According to HSE06@PBE, a (010)-oriented slab of Al1 As3 Ga1 In1 (about 10 Å thick ({100} on the underlying tetragonal axes), with Sb for the outermost As) has a computed lowest direct band-gap energy E$_{dir}$ of 1.047 eV.
At the PBEsol level, a Li$_\text{i}^{0}$ center in ordered Hf$_{0.5}$Zr$_{0.5}$O$_{2}$ (Pmma) (24-atom cell) (remark: doubtful: the moment doesn't fit the electron count, so bands are partly filled on this k-mesh) shows a computed widest gap in the density of states around E$_{F}$ of 4.258 eV and a computed E$_{gap}$ (HOMO-LUMO) of 0.000 eV.
At the PBEsol level, D019 Mg$_{3}$Sn shows a bulk elastic modulus of 44 GPa.
According to r2SCAN, Nb2Mo2SeS5 (Pm) has an enthalpy of formation of -1.01 eV per atom.
At the rev-vdW-DF2 level, Cl6 Fe1 Ru1 (P$\bar{3}$1m) shows an average DOS within approximately ±0.4 eV of the Fermi level of 0.807 states/eV per atom, a spin polarization near E$_{F}$ of 0.11 % and a max. atomic spin moment m$_{s}$ of 3.541 μ_B.
According to PBEsol, Al1 As3 Ga2 In2 P2 (Cm) has an enthalpy of formation of -0.30 eV per atom.
According to r2SCAN, the (001) surface of lautite (CuAsS) (Pnma) (8.2 Å film) has a work function Φ of 5.04 eV.
According to MACE-MPA-0 (machine-learned potential), the (010) facet of ordered Ga$_{0.75}$Al$_{0.25}$Sb (Cm) (6.5 Å film) has a surface energy per unit area of 0.44 J m-2.
According to HSE06, a V$_\text{O}^{0}$ center in MgCo$_{2}$O$_{4}$ (magnesium cobaltite) (Fd$\bar{3}$m) (28-atom cell) has a computed widest gap in the density of states around E$_{F}$ of 2.727 eV and a computed E$_{gap}$ (HOMO-LUMO) of 2.727 eV.
According to HSE06@PBE, a neutral S vacancy in a sheet of SnGeS4 (24-atom cell) has a computed widest gap in the density of states around E$_{F}$ of 1.385 eV and a computed E$_{gap}$ (HOMO-LUMO) of 1.385 eV.
At the PET-MAD-S 1.6 (machine-learned potential) level, ordered Al$_{0.25}$In$_{0.75}$N (P3m1) (remark: doubtful: the cell and its end members may not have kept one structure) shows an alloy formation enthalpy from the P63mc parent compounds AlN and InN of 91.34 meV/atom.
At the PBEsol level, NbVO5 (P2/m) (remark: doubtful: it relaxed to a cell whose proportions differ from the given one's by over 8%) shows a conduction-band effective mass of 1.28 m_e.
At the PBEsol level, the (10$\bar{1}$0) facet of C14 Mg$_{2}$Y (P6$_{3}$/mmc) (10.4 Å film) shows a mean nearest-neighbour distance of 3.092 Å, a distance between the top and bottom atomic planes of the slab of 8.968 Å and a minimum interatomic distance of 2.890 Å.
At the PBEsol level, the (100) facet of Mo4 Nb3 (C2/m) (10.1 Å film) shows a work function Φ of 4.16 eV.
At the LDA level, Mn1 P2 S6 Sn1 (C2) (remark: doubtful: it includes the strain energy of another functional's geometry) shows an enthalpy of formation of -0.36 eV per atom.
According to HSE06, a 2D slab of Ge2 S5 Sc2 (P$\bar{3}$m1) (2 layers) has a computed lowest direct band-gap energy E$_{dir}$ of 1.418 eV.
At the PET-OMat-S (machine-learned potential) level, Cd1 Mg1 S2 Se2 Zn2 (P2) shows a bulk elastic modulus of 55 GPa.
According to r²SCAN+D3(BJ), a 2D slab of Bi2 S3 Sb2 Se1 Te2 (remark: doubtful: it includes the strain energy of another functional's geometry) has a mixing energy relative to isostructural Bi$_{2}$Sb$_{2}$SeTe$_{5}$ and Bi$_{2}$Sb$_{2}$SeS$_{5}$ sheets of -3.175 meV/atom.
At the optB88-vdW level, a V$_\text{In}^{0}$ center (site 1 of 6) in As5 In6 P1 (P3m1) (36-atom cell, from the pure elements) (remark: doubtful: it includes the strain energy of another functional's geometry) shows a defect formation energy of 3.30 eV.
According to SevenNet-0 (machine-learned potential), the (100) surface of MnSnGe (P4/nmm) (10.8 Å film) (remark: not the ground state) has a surface energy per unit area of 0.52 J m-2.
At the PBE0 level, a V$_\text{N}^{0}$ center (site 1 of 4) in Al2 N4 Nb1 O2 Ta1 (P1) (30-atom cell) (remark: doubtful) shows a computed widest gap in the density of states around E$_{F}$ of 1.851 eV.
According to PBE, the (100) surface of Ti2GeSi3 (C2) (8.5 Å film) has a mean nearest-neighbour distance of 2.558 Å, a distance between the top and bottom atomic planes of the slab of 6.583 Å and a minimum interatomic distance of 2.507 Å.
At the PBEsol level, a C$_\text{N}$ center (next to 1 In and 5 Sc) in ordered Sc$_{0.75}$In$_{0.25}$N (Cmmm) (25% C) shows an a of 6.486 Å, a lattice parameter b of 9.066 Å, a unit-cell edge length c of 3.229 Å, a mean dopant-site bond length (CN = 6) of 2.295 Å and a change in average atomic volume of 2.755 %.
At the LAK level, a neutral N vacancy (site 2 of 4) in GeSi2N4 (Cc) (28-atom cell, from the pure elements) (remark: doubtful: it includes the strain energy of another functional's geometry) shows a defect formation energy of 4.49 eV.